{"compound": "bare (001) surface of C54-TiSi2", "system": "surface Ti atom (bonded to H and 8 Si, and to Si of the adsorbate; level with the adsorbate-free surface's top heavy atom) beside reacted SiH2I2 (split into SiH2 (on Si and Ti) and 2 × I (on Ti)), adsorbate coverage of 0.64 per nm²", "method": "r²SCAN ΔSCF on r²SCAN+rVV10 geometries", "remark": "its lab check passed, but had no case like this; the thin slab distorts; the surface is metastable, as it has a lower form; other products may be lower", "core-level Ti 2p3/2 binding-energy shift (relative to the substrate's own line) [eV]": 0.51, "initial-state part of the Ti 2p3/2 shift (relative to the substrate's own line) [eV]": 0.82, "final-state (screening) part of the Ti 2p3/2 shift (relative to the substrate's own line) [eV]": -0.31}
{"compound": "bare, unpassivated (100) TiN", "system": "surface Ti atom (bonded to 5 N, and to N of the adsorbate; level with the adsorbate-free surface's top heavy atom; one of 2 alike) beside intact adsorbed benzotriazole, adsorbate coverage of 0.86 per nm²", "method": "RPBE ΔSCF on r²SCAN+rVV10 geometries", "remark": "its lab check passed, but had no case like this", "core-level Ti 2p3/2 binding-energy shift (relative to the substrate's own line) [eV]": 0.09}